Calculated properties

compound	space group	case	functional	calculated energy gap [eV]	measured
niobium	-	(111)-oriented film, ~11 Å thick	r2SCAN meta-GGA	0.00	-
Hf2Ni2Au(100) slab	P4/mbm	10.4 Å slab	r2SCAN meta-GGA	0.00	-
LaF3	P63/mmc	-	DD-r2SCANH	12.18	LaF3 (P-3c1): band gap 9.7 eV
ordered ZrAuAl0.5Ga0.5	P-4m2	-	DD-r2SCANH	0.99	-
Pd2AuZn	-	(110) film, about 9 Å thick	HSE06 hybrid DFT	0.00	-
Ni8Ga2Sb	C2/m	-	HSEsol	0.00	-
HfZrCTe(11-20) slab	P-3m1	3.5 Å slab	HSE06 hybrid DFT	0.00	-
BaGeO3	P212121	(100) surface, 4.6 Å film	HSE06 hybrid DFT	5.45	-
Mg3Rh2NiIn3(10-10) slab	P-62m	6.5 Å slab	GGA-PBEsol	0.00	-
PdPt4Ag3	Amm2	-	HSE06 hybrid DFT	0.00	-
Ti3In2(10-11) slab	R-3m	3.9 Å slab	HISS	0.00	-
TaIr2Cu(100) slab	I4/mmm	5.9 Å slab	r2SCAN meta-GGA	0.00	-
Sc4AuGa3	P4/mmm	-	r2SCAN meta-GGA	0.00	-
MgV4AlC2(11-20) slab	P-6m2	7.3 Å slab	DFT-LDA	0.00	-
ScGaN2	R-3m	(10-10) surface, 3.6 Å film	HSE06 hybrid DFT	1.72	-
Ni4ZnO5	-	(001) film, about 7 Å thick ({110} on the underlying cubic axes), with Fe for the outermost Ni	PBEsol+DMFT	2.22	-
Na3Sr2CaSb2Bi	Amm2	-	HSE06 hybrid DFT	1.29	-
BaMgAg(100) slab	I4/mmm	11.8 Å slab	r2SCAN meta-GGA	0.00	-
TaRh2Al	I4/mmm	-	mBEEF	0.00	-
Hf3Ti2In	Cmmm	(010) surface, 6.6 Å film	HSE06 hybrid DFT	0.00	-
CdGa4Bi4S(010) slab	R3m	6.6 Å slab	HSE06 hybrid DFT	0.69	-
Ti2MoPd	Fm-3m	(110) surface, 6.6 Å film	r2SCAN meta-GGA	0.00	-
NaAg2TlSe2(11-20) slab	P-3m1	11.1 Å slab	MS1	0.63	-
Na3GaH6	Fm-3m	-	r2SCAN+D3(BJ)	1.36	-